Calculated properties

VPd2/GaN(000-1) contact by r²SCAN with HSE06 band edges (remark: this method failed its lab check) → Schottky barrier height for electrons 1.13 eV, Schottky barrier height for holes 2.02 eV
film of cubic GaSb(110) on monoclinic AlNbO4(110) by r²SCAN+rVV10 → ideal work of separation (W_sep) 0.53 J m-2, shortest interatomic distance across the interface 2.01 Å, interface dipole 0.21 eV
AlAs/AlxGa1−xAs (x = 0.625) heterojunction, strained to GaAs (110) by HSE06+SOC → conduction band lineup (second layer measured from the first layer) 0.201 eV, valence band lineup (first layer measured from the second layer) -0.218 eV, calculated bandgap of the first layer 1.969 eV, calculated bandgap of the second layer 1.952 eV
TiAl(101) on CoO-ended PtCoO2(01−11) (delafossite structure) by r²SCAN+rVV10 (remark: this method failed its lab check) → separation work 3.64 J m-2, adhesion work (no more than twice the surface energy of the metal) 3.64 J m-2, equilibrium contact angle 39 °
Y(0001)/Al-terminated 211 MAX-structured Ti2AlC(0001) interface by r²SCAN+rVV10 → separation work 2.66 J m-2, adhesion work (no more than twice the surface energy of the metal) 2.42 J m-2, equilibrium contact angle 0 °, interfacial distance 2.46 Å
Mg_Ga substitutional defect at the interface between Ag(110) and GaAs(110), 2.2×10¹⁴ per cm² by DFT-HSE06 (remark: an idealized interface; the same calculation in r2SCAN failed its lab check on Si and Ge) → relative energy (Ga site in bulk-like GaAs vs. main interface site) 0.91 eV, ΔE (substituting for Ga in GaAs atomic layer 2, relative to the main interface site) 0.19 eV, E(Ga site, 1st atomic layer of GaAs) − E(main interface site) 0.00 eV
R-3m RbSmSe2(0001) on P-3m1 ZrS2(0001) by r²SCAN+rVV10 with HSE06 band edges (remark: 4f levels left out) → valence band lineup (film measured from the substrate) 1.39 eV, conduction band lineup (film measured from the substrate) 2.23 eV
rhombohedral KHoS2(10-14) covered by cubic SiGe(110) by r²SCAN+rVV10 with HSE06 band edges (remark: 4f levels left out) → valence band lineup (film measured from the substrate) 1.75 eV, conduction band lineup (film measured from the substrate) -0.42 eV
InxAl1−xAs (x = 0.125)/InxGa1−xP (x = 0.4375) heterojunction, strained to GaAs (001) by HSE06+SOC → conduction band lineup (second layer measured from the first layer) 0.033 eV, valence band lineup (first layer measured from the second layer) 0.053 eV, calculated bandgap of the first layer 1.869 eV, calculated bandgap of the second layer 1.955 eV
hexagonal AuSn(10-10) deposited on tetragonal BaTiO3(100) by r²SCAN+rVV10 with HSE06 band edges (remark: this method failed a lab check: a barrier's change between two metals on one substrate) → Schottky barrier height for electrons 0.13 eV, Schottky barrier height for holes 3.16 eV
Ru2Si/Si(111) contact, with Pt segregated at the interface by DFT-r2SCAN → interfacial energy per unit area (γ_int) -0.19 J m-2
film of cubic PbSe(110) on cubic Rb2S(110) by r²SCAN+rVV10 → ideal work of separation (W_sep) 0.54 J m-2, shortest interatomic distance across the interface 2.80 Å, interface dipole 1.94 eV
film of orthorhombic SrCaSn(101) on tetragonal PtS(110) by r²SCAN+rVV10 → ideal work of separation (W_sep) 2.43 J m-2, shortest interatomic distance across the interface 2.51 Å, interface dipole -2.64 eV
cubic TiN(100) deposited on monoclinic HfS3(001) by r²SCAN+rVV10 with HSE06 band edges (remark: this method failed a lab check: a barrier's change between two metals on one substrate) → Schottky barrier height for electrons 0.66 eV, Schottky barrier height for holes 1.28 eV
crystalline Ti3TaN4 on amorphous Al2O3 by DFT-r2SCAN (remark: a learned potential made the glass) → vacuum work function of the separated metal slab 2.800 eV, work of separation with slabs frozen at the interface geometry 1.244 J m-2
substitutional In on the Si site at the PtSi(110)/Si(111) interface, 1.3×10¹⁴ per cm² by DFT-r2SCAN (remark: an idealized interface; this method failed its lab check) → impurity energy at the interface relative to the Si interior -2.01 eV, segregation energy from bulk PtSi -0.94 eV, impurity energy in bulk PtSi relative to bulk silicon -1.06 eV, n-type SBH modulation by the interfacial dopant, relative to the undoped contact 0.06 eV